Calculated properties

An O atom (bonded to 1 In and 2 Ga; 2.61 Å from the defect) at an O vacancy with one H 3.1 Å away (charge -1; as H on metal; the missing O was bonded to 1 In, 2 Ga and 1 Zn; the metals nearest to the vacant site are Zn at 1.6 Å, In at 2.0 Å, Ga at 2.3 Å, In at 3.2 Å and Ga at 3.4 Å) in amorphous InGaZnO4 with a low mass density of 5.24 g cm⁻³ was studied in LAK on r2SCAN geometries (remark: such values missed their lab check; a learned potential made the glass; it may ionize in a larger cell; metals trap two of the electrons, and in HSE06 such forms are almost never as stable as charge +1; the sign means little, as η is near 1), where its nuclear quadrupole coupling constant C_Q of ¹⁷O equals -4.30 MHz.
Within r2SCAN on HSE06 geometries, the O–N complex (O_P–N_P) in zincblende InP [No. 216] (q = 0, S = 1/2, approximate Cs symmetry) is found to have a total spin population on the In atoms of 0.48 electrons, a total spin population on the N atoms of 0.09 electrons, a total spin population on the O atoms of 0.08 electrons and a total spin population on the P atoms of 0.35 electrons.
An O atom (bonded to 1 In and 2 Ga; 2.43 Å from the defect) at an O vacancy (charge +2; the missing O was bonded to 3 Ga; nearest metals Ga at 1.7 Å, Ga at 2.1 Å, Ga at 2.2 Å, Ga at 2.5 Å and Ga at 3.3 Å) in amorphous indium gallium oxide with an atomic In:Ga ratio of 1:5 was studied in HSE06 on r2SCAN geometries (remark: such values missed their lab check; a learned potential made the glass), where its nuclear quadrupole coupling constant C_Q of ¹⁷O equals 4.34 MHz.
Within ωB97M-V/SMD//B3LYP-D4, intermediate, Ti-N cleavage in TiF3-NHTi(OH)3 by H3PO4 (aq), oxidized Ti-nitride surface cluster model (3 further explicit waters, etchant at 1 mol/L, a path on which the metal first binds the new group; at this point: with the bond whole and a new group other than water on the metal) is found to have a Wiberg bond order (WBO) of the titanium–nitrogen bond to the leaving group of 0.62, an IAO-derived charge of the titanium center of 1.61 e and an IAO charge on the leaving N of -0.90 e.
Within harmonic transition-state theory on RPBE//rev-vdW-DF2, CH3OH* → CH3O* + H* on Rh(111) precovered with 1.3 hfac nm⁻² (1.57 nm² cell, hfac: hexafluoroacetylacetonate) (remark: the barrier may be too high, as the path starts above the reactants' lowest state) is found to have a lg(k_fwd/s⁻¹) at 200 °C of 1.6, a lg(k_fwd/s⁻¹) at 300 °C of 3.7, a lg(k_fwd/s⁻¹) at 400 °C of 5.2 and a base-10 logarithm of the per-site reverse rate constant in s⁻¹ at 300 °C and unit coverages of 4.9.
I atom transfer from adsorbed AlHI to the Al-terminated NiAl(100) surface, leaving AlH* was studied in optB88-vdW//rev-vdW-DF2 (remark: this method puts whole depositions too far uphill), where its energy of reaction with all species adsorbed separately equals -0.53 eV.
the dissociation of adsorbed cyclo[CH(SiI2)CHCHCHCH] into adsorbed Cp and SiI2 on the Si-terminated HfSi(210) surface (lattice parameters b < c < a) was studied in RPBE//rev-vdW-DF2, where its intrinsic activation energy of the surface step, from the adsorbed reactant equals 0.42 eV.
A Ga atom (bonded to 6 O at 1.92 to 2.18 Å) in amorphous Ga2O3 (defect-free, quenched sample 8) was studied in r2SCAN (remark: such values missed their lab check; a learned potential made the glass), where its quadrupole interaction constant C_Q of the ⁷¹Ga nucleus equals 22.0 MHz and its electric-field-gradient (EFG) asymmetry η equals 0.36.
The W–N complex (W_Hf–N_O) in HfZrO4 [No. 7] (polar orthorhombic phase, Hf and Zr in alternate (001) planes, charge 0, at a 3-fold site of O, C1 symmetry, local vibrational mode: the only one, mainly a stretch of W-N) was studied in r2SCAN (remark: its lab check passed, but had no case like this), where its harmonic ¹⁴N → ¹⁵N isotope shift for the defect N atom equals -28.3 cm⁻¹.
Within HISS, an N vacancy near the interface of Si3N4 on the polar faces of GaN (0.8 Å into the GaN from interface 2, the N face, (000-1), of GaN against Si3N4, at a site bonded to 3 Ga + 1 Si, Fermi level at the VBM of GaN, against N2 molecules) (remark: one site in one model; not checked against measurements) is found to have a ΔHf (q = +1) of 1.72 eV and a ΔHf (q = 0) of 4.84 eV.
Within rev-vdW-DF2, the reaction Si3H8* → SiH3SiH2SiH2* + H* on Si-terminated NbSi2(10-12) precovered with 16.3 F per nm² (1.53 nm² cell) (remark: the layer has a lower arrangement that the search missed; the barrier may be far too high, as the path may not begin at the reactant's lowest pose; the surface itself rearranges; counts from the reactant's rearranged layer; the top may be too high, as its layer is in a higher form than the reactant's; may include a further rebuilding of the surface) is found to have a stretched Si-H bond length in the TS geometry (bond breaking) of 2.12 angstrom, a magnitude of the imaginary frequency at the transition state in the rigid-slab approximation of 535 cm⁻¹, a transition-state net Bader charge of the adsorbate of -0.03 e and a ZPE correction to Ea,fwd of -0.05 eV.
The Si–C complex (Si_Zr–C_O) in monoclinic ZrO2 (q = +3, 3-coordinate O site, point group C1) was studied in PBEsol at r2SCAN's lattice, where its mean C–O distance (defect C to 2 O neighbours) equals 1.349 angstrom and its mean Si–O distance (defect Si to 2 O neighbours) equals 1.745 angstrom.